Calculated properties

Crystal & Functional & Remark & Barrier for descending the step by exchange, from its upper edge [eV] & Ehrlich-Schwoebel barrier by exchange (descent saddle less terrace saddle) [eV] \\
\hline
single Ru adatom at the triangular-microfacet B-type step edge of Ru(0001), Sn-substituted at every third edge site & r2SCAN+rVV10 & this method missed its lab check on barriers; the program warned about an electronic state; functionals disagree on its spin; the slab's magnetism may be an artefact; the added element's arrangement is assumed & 0.371 & 0.101 \\
a single Ir adatom at a B step (with a triangular microfacet), with Zn in every second site of its edge, of Ir(111) & RPBE & the same calculation in r2SCAN+rVV10 missed its lab check on barriers; the adatom is metastable, as it's lower once it enters or rearranges the surface; the added element's arrangement is assumed & 0.475 & -0.198 \\